DFT results

the reaction SiF3N(CH3)2* → SiF2N(CH3)2* + F* on Si/Ti-terminated Ti5Si3(0001)
functional: harmonic transition-state theory on RPBE//rev-vdW-DF2
remark: the program warned about an electronic state; the barrier may be too low, as DFT didn't follow the whole path
log₁₀ of the forward rate constant k_f (s⁻¹) at 200 °C: 12.2
log₁₀ of the forward rate constant k_f (s⁻¹) at 300 °C: 12.4
log₁₀ of the forward rate constant k_f (s⁻¹) at 400 °C: 12.5
log10(k_rev/s⁻¹) at 300 °C, per site at unit coverages: -0.3
log10 of the reactive sticking coefficient at 300 °C: -1.1

H abstraction from one dmpd ligand, Ru(dmpd)2* → Ru(CH3C(CH)CHC(CH2)CH3)(dmpd)* + H*, on CO-covered Ru(0001) (7.5 nm⁻²), 1.59 nm² cell, dmpd: 2,4-dimethylpentadienyl
functional: harmonic transition-state theory on r²SCAN+rVV10//rev-vdW-DF2
remark: the same calculation in rev-vdW-DF2 missed its lab check on clean surfaces' barriers; may be too fast, as any rise to the separated fragments isn't counted
log₁₀ of the forward rate constant k_f (s⁻¹) at 200 °C: 5.0
log₁₀ of the forward rate constant k_f (s⁻¹) at 300 °C: 6.4
log₁₀ of the forward rate constant k_f (s⁻¹) at 400 °C: 7.3

bond scission of adsorbed MoO(OH)I2 that gives MoO2I2* and H* on molybdenum (111)
functional: harmonic transition-state theory on r²SCAN+rVV10//rev-vdW-DF2
remark: the same calculation in rev-vdW-DF2 missed its lab check on barriers
log₁₀ of the forward rate constant k_f (s⁻¹) at 200 °C: 0.4
log₁₀ of the forward rate constant k_f (s⁻¹) at 300 °C: 2.5
log₁₀ of the forward rate constant k_f (s⁻¹) at 400 °C: 4.0

AlCl3I* → AlCl2I* + Cl* step on the (101) face of Al/Cu-terminated θ-CuAl2
functional: harmonic transition-state theory on r²SCAN+rVV10//rev-vdW-DF2
remark: the same calculation in rev-vdW-DF2 missed its lab check on barriers
log₁₀ of the forward rate constant k_f (s⁻¹) at 200 °C: 12.5
log₁₀ of the forward rate constant k_f (s⁻¹) at 300 °C: 12.5
log₁₀ of the forward rate constant k_f (s⁻¹) at 400 °C: 12.4
log10(k_rev/s⁻¹) at 300 °C, per site at unit coverages: 5.8